Simulation summary

Nb2Ta2V in C2/m; DFT-HSE06; formation energy: 0.04 eV/atom
CuAuLaCa in Amm2; DFT-r2SCAN; density: 7.159 g/cm³; mean distance to the nearest neighbour: 2.907 Å; lattice constant a: 4.669 Å; lattice constant b: 4.068 Å; lattice constant c: 10.73 Å; mean distance from the Au site to its 9 nearest neighbours: 3.052 Å
Ga2MgS3Te in P1; DFT (LDA); formation energy: -0.84 eV/atom
Zn5MgS2Se4 in Cm, -1.5% uniaxial strain along [001]; DFT-r2SCAN; volume: 22.1 Å³/atom
Rh2Mo in Immm; MACE-MPA-0 (machine-learned potential); volume: 14.6 Å³/atom
InSrGeH in P3m1; DFT-r2SCAN; electron effective mass: 0.26 m_e
TaScSr2O6 in P4/mmm, on the lattice of Ba2ScTaO6; DFT-HSE06; lowest optical phonon at the zone centre (negative if imaginary): -115.9 cm⁻¹
ScZn2GaAl in Imm2; DFT-r2SCAN; volume: 16.9 Å³/atom